DFT results

## Si3N4(0001) (β phase, NH2: 6.0 nm⁻², NH: 6.0 nm⁻²), surface Si atom (bonded to 3 N, and to N of the adsorbate; 1.4 Å below the adsorbate-free surface's top heavy atom) beside reacted NH (turned into H3N2 (with NH2 from the slab, on Si)), surface coverage 0.67 nm⁻²
r2SCAN ΔSCF on r2SCAN+rVV10 geometries results
remark: its lab check passed, but had no case like this; other products may be lower
Si 2p3/2 BE (vs. E_vac of the adsorbate-free surface, one-point calibration to experiment): 104.72 eV
Si 2p3/2 CLS relative to the substrate component: 0.05 eV
Si 2p3/2 BE shift from the substrate line (initial-state part only): -0.15 eV
final-state term of ΔE_B(Si 2p3/2) relative to the substrate peak: 0.20 eV

## a-InGaZnO4 (low density, 5.53 g/cc), O atom (bonded to 3 Ga; 2.66 Å from the defect) at an O vacancy holding one H (charge +1; as H on metal; the missing O was bonded to 1 Ga and 3 Zn; nearest metals Ga at 1.9 Å, Zn at 2.1 Å, Zn at 2.7 Å, Zn at 3.3 Å and Zn at 3.4 Å)
LAK on r2SCAN geometries results
remark: such values missed their lab check; a learned potential made the glass
NQCC C_Q for ¹⁷O: 4.48 MHz

## H-free amorphous silicon oxycarbide with 9 at.% C (Si42C10O64 model), reaction Si-C + HF → Si-F + H-C of one molecule with one Si-C bond, for the bond with the lowest-energy transition state found
PBE0-D3(BJ) on r2SCAN+rVV10 geometries results
remark: barely checked against measurements; the glass is a bond-switching model; probably about 0.2 eV too low, to judge by coupled cluster on molecules
activation energy relative to the molecule's lowest-energy state next to the bond: 1.36 eV

## gaseous TaClBr, name: bromochlorotantalum
r2SCAN-D4//ωB97X-D3(BJ) results
remark: the doublet is spin-contaminated, so the true gap may differ much; a ground state's spin is unsure
electronic spin-state splitting E_doublet − E_quartet: 0.16 eV

## a-InGaZnO (In:Ga:Zn = 2:1:2), O atom (neighbours Ga at 1.90 Å (which has 3 O), In at 2.21 Å (5 O), In at 2.35 Å (6 O), In at 2.41 Å (6 O); 2.64 Å from the defect) at interstitial H (charge -1; as H on metal; nearest metals Ga at 1.6 Å, Ga at 2.1 Å, Zn at 2.9 Å, Ga at 3.2 Å and Ga at 3.2 Å)
HSE06 ΔSCF on r2SCAN geometries results
remark: not checked against measurements; a learned potential made the glass; usually not the lowest form at this charge; without the cell's charged background, about 0.2 eV higher per unit of positive charge
XPS chemical shift ΔE_b of the O 1s level relative to its mean in the defect-free film: -0.13 eV

## cubic BN, interstitial Al, 1×10²⁰ cm⁻³ of defects in the +3 charge state, neglecting phonon-carrier scattering
PBEsol (partly with r2SCAN force constants) + T-matrix and Boltzmann transport results
remark: the same calculation in r2SCAN missed its lab check on dopants that give free carriers; the defect's scattering is probably a little low
lattice thermal conductivity suppression (1 − κ_L/κ_L,0) at 300 K: 66 %
additional thermal resistivity at 300 K: 2.3 m K/kW

## ferroelectric Pca2_1 Hf0.5Zr0.5O2(001) film sandwiched between Ti-terminated TiN(111) electrodes under short-circuit conditions, 8 cation planes thick, ordered alloy, rock-salt TiN strained to fit the film, abrupt single-domain model, polarization counted from cubic fluorite, polarized from bottom to top, with one O vacancy between cation planes 5 and 6 from the bottom, on a site that is fourfold in the bulk, one per 79 Å², neutral cell
RPBE on r2SCAN+rVV10 geometries results
remark: not checked against measurements; the film became distorted at an interface
E_f(vacancy) (vs. O2 at 0 K, uncorrected): 5.41 eV

## an isolated pair of neutral Co and Xe atoms, lowest electronic state found, head-on collision, by centre-of-mass energy
scalar-relativistic ωB97M-V results
remark: not checked against measurements
apsis of the collision at 1 eV: 2.327 Å
apsis of the collision at 3 eV: 1.968 Å
apsis of the collision at 10 eV: 1.653 Å
apsis of the collision at 30 eV: 1.390 Å
apsis of the collision at 100 eV: 1.103 Å
apsis of the collision at 300 eV: 0.870 Å